formula	symmetry	system	method	remark	result
ferroelectric orthorhombic HfO2	-	defect pair of Ti replacing Hf and Mg replacing Hf	DFT-HSE06	-	binding energy (positive if they attract) (Mg_Hf(-2) + Ti_Hf(0) → Mg_Hf–Ti_Hf(-2)) 0.25 eV; binding energy (positive if they attract) (Mg_Hf(-2) + Ti_Hf(-1) → Mg_Hf–Ti_Hf(-3)) -0.23 eV
hexagonal GaN	-	nitrogen–gallium divacancy	DFT-r2SCAN	a lower state of v_Ga–v_N(+2) may be missing	binding energy (positive if they attract) (v_Ga(+1) + v_N(+1) → v_Ga–v_N(+2)) 2.13 eV
θ-Al2O3	C2/m	defect pair of a vacancy on the Al sublattice and Ga replacing Al	DFT-r2SCAN	Ga_Al–v_Al(-3) may not be converged; v_Al(-3) may not be converged	binding energy (positive if they attract) (Ga_Al(0) + v_Al(-3) → Ga_Al–v_Al(-3)) 0.12 eV
4H-SiC	-	defect pair of a vacancy on the Si sublattice and antisite C on the Si sublattice	DFT-HSE06	C_Si–v_Si can rearrange into a lower defect; v_Si can rearrange into a lower defect	binding energy (positive if they attract) (C_Si(0) + v_Si(0) → C_Si–v_Si(0)) 0.41 eV; binding energy (positive if they attract) (C_Si(0) + v_Si(-1) → C_Si–v_Si(-1)) 0.29 eV; binding energy (positive if they attract) (C_Si(0) + v_Si(-2) → C_Si–v_Si(-2)) 0.32 eV; binding energy (positive if they attract) (C_Si(0) + v_Si(-3) → C_Si–v_Si(-3)) 0.24 eV
2H-MoS2	P63/mmc	defect pair of Ta replacing Mo and Se replacing S	DFT-r2SCAN	-	binding energy (positive if they attract) (Se_S(0) + Ta_Mo(-1) → Se_S–Ta_Mo(-1)) -0.06 eV
β-Si3N4	-	defect pair of Ge replacing Si and B replacing Si	PBE0	some electrons of B_Si–Ge_Si(-3) may be the host's own	binding energy (positive if they attract) (B_Si(-1) + Ge_Si(-2) → B_Si–Ge_Si(-3)) -0.75 eV
C	Fd-3m	defect pair of a H interstitial and a Si substitutional	DFT-HSE06	Si_C–H_i(0) is lower with its parts further apart	binding energy (positive if they attract) (Fermi level at mid-gap) -0.28 eV; binding energy (positive if they attract) (between neutral defects) -0.28 eV
c-Si	-	defect pair of a Te substitutional and a Pt substitutional	DFT-HSE06	-	binding energy (positive if they attract) (Fermi level at the valence band's top) 0.39 eV; binding energy (positive if they attract) (Fermi level at mid-gap) 1.14 eV; binding energy (positive if they attract) (Fermi level at the conduction band's bottom) 1.37 eV; binding energy (positive if they attract) (between neutral defects) 1.67 eV
bixbyite In2O3	-	defect pair of Zn replacing In and Si replacing In	DFT-HSE06	-	binding energy (positive if they attract) (Fermi level at mid-gap) 0.60 eV; binding energy (positive if they attract) (Fermi level at the conduction band's bottom) 0.60 eV; binding energy (positive if they attract) (between neutral defects) 2.39 eV
ZrSiO4	I41/amd	silicon–oxygen divacancy	PBE0	v_O–v_Si can rearrange into a lower defect; v_Si can rearrange into a lower defect	binding energy (positive if they attract) (v_O(+2) + v_Si(-4) → v_O–v_Si(-2)) 5.61 eV; binding energy (positive if they attract) (v_O(+1) + v_Si(-4) → v_O–v_Si(-3)) 3.54 eV
InGaZnO4	P2/m	defect pair of a vacancy on the Zn sublattice and Li replacing Zn, alloy with ordered site occupancy	PBE0	-	binding energy (positive if they attract) (Li_Zn(-1) + v_Zn(-1) → Li_Zn–v_Zn(-2)) -0.06 eV; binding energy (positive if they attract) (Li_Zn(-1) + v_Zn(-2) → Li_Zn–v_Zn(-3)) -0.76 eV
Cu2O	Pn-3m	defect pair of a H interstitial and a vacancy on the Cu sublattice	DFT-HSE06	-	binding energy (positive if they attract) (v_Cu(-1) + H_i(+1) → v_Cu–H_i(0)) 2.63 eV